{"formula": "MgRu6As4", "sg": "P-6m2, no. 187", "case": "neutral Mg antisite on the Ru site (4-fold site), 33-atom host supercell, chemical potentials taken from the elemental phases", "xc": "PET-OMAD-S (machine-learned potential)", "formation enthalpy [eV]": -0.07}
{"formula": "PtPdGe4", "sg": "R-3m, no. 166", "case": "neutral vacant Ge site (next to 1 Pd and 3 Pt), 24-atom host supercell, chemical potentials taken from the elemental phases", "xc": "MACE-MPA-0 (machine-learned potential)", "formation enthalpy [eV]": 0.71}
{"formula": "Y2PtN2", "sg": "I4/mmm, no. 139", "case": "neutral native Pt interstitial, 25-atom host supercell, chemical potentials taken from the elemental phases", "xc": "BEEF-vdW", "remark": "doubtful: it includes the strain energy of another functional's geometry", "formation enthalpy [eV]": 4.96}
{"formula": "Mg4ScZn5", "sg": "P4/mmm, no. 123", "case": "neutral vacant Sc site, 40-atom host supercell, chemical potentials taken from the elemental phases", "xc": "PET-MAD-S 1.6 (machine-learned potential)", "formation enthalpy [eV]": 2.00}
{"formula": "Co3GaAl3", "sg": "R-3m, no. 166", "case": "neutral Al antisite on the Ga site, 28-atom host supercell, chemical potentials taken from the elemental phases", "xc": "PET-OMat-S (machine-learned potential)", "formation enthalpy [eV]": -0.45}
{"formula": "MgC5P2H16O9Cl2", "sg": "P-1, no. 2", "case": "neutral vacant O site (site 1 of 9), 70-atom host supercell, chemical potentials taken from the elemental phases", "xc": "r2SCAN+D3(BJ)", "formation enthalpy [eV]": 3.53}
{"formula": "KCdSbCl6", "sg": "P312", "case": "neutral K interstitial, 27-atom cell, from the pure elements", "xc": "HSE", "remark": "doubtful: two programs disagree under PBEsol", "formation enthalpy [eV]": -0.87}
{"formula": "AlAsSe3", "sg": "C2/m, no. 12", "case": "neutral vacant Se site (next to 2 Al and 1 As), 30-atom host supercell, chemical potentials taken from the elemental phases", "xc": "r2SCAN+D3(BJ)", "formation enthalpy [eV]": 2.11}
{"formula": "Cd2Zn4S5Se", "sg": "Cm, no. 8", "case": "neutral native Se interstitial, 36-atom host supercell, chemical potentials taken from the elemental phases", "xc": "MS0", "remark": "doubtful: it includes the strain energy of another functional's geometry", "formation enthalpy [eV]": 1.79}
{"formula": "ordered Ga0.4Al0.6As0.8Sb0.2", "sg": "Imm2, no. 44", "case": "neutral As antisite on the Al site (site 1 of 3), 30-atom host supercell, chemical potentials taken from the elemental phases", "xc": "r²SCAN", "formation enthalpy [eV]": 2.65}
{"formula": "AsOF", "sg": "Pna2_1, no. 33", "case": "neutral vacant F site, 24-atom host supercell, chemical potentials taken from the elemental phases", "xc": "r2SCAN+D3(BJ)", "formation enthalpy [eV]": 4.29}
{"formula": "Co2Pt3Ni", "sg": "P-3, no. 147", "case": "neutral vacant Pt site, 36-atom host supercell, chemical potentials taken from the elemental phases", "xc": "GGA-PBEsol", "formation enthalpy [eV]": 1.75}
{"formula": "BaAl2Sn2", "sg": "I4/mmm, no. 139", "case": "neutral vacant Ba site, 25-atom host supercell, chemical potentials taken from the elemental phases", "xc": "GGA-PBEsol", "formation enthalpy [eV]": 2.80}
{"formula": "Sc6InGa5", "sg": "Immm, no. 71", "case": "neutral vacant Sc site (next to 6 Ga, 2 In and 6 Sc), 24-atom host supercell, chemical potentials taken from the elemental phases", "xc": "N12", "remark": "doubtful: it includes the strain energy of another functional's geometry", "formation enthalpy [eV]": 1.26}
{"formula": "ordered In0.6Ga0.4As0.8Sb0.2", "sg": "Cm, no. 8", "case": "neutral Ga antisite on the In site (site 2 of 3), 30-atom host supercell, chemical potentials taken from the elemental phases", "xc": "r²SCAN", "formation enthalpy [eV]": 0.00}
{"formula": "TaNb4VN6", "sg": "R3", "case": "neutral V-on-Ta antisite, 48-atom cell, from the pure elements", "xc": "GGA-PBEsol", "formation enthalpy [eV]": 0.33}